Formula	Space group	Functional	Lattice parameter a [Å]	b lattice parameter [Å]	c-axis length [Å]	Crystallographic density D_x [g/cc]	Average nearest-neighbor distance [Å]	d_min(N–first shell) [Å]
CrNb2CN2	Immm	PBEsol	3.064	4.282	9.194	7.649	2.115	2.100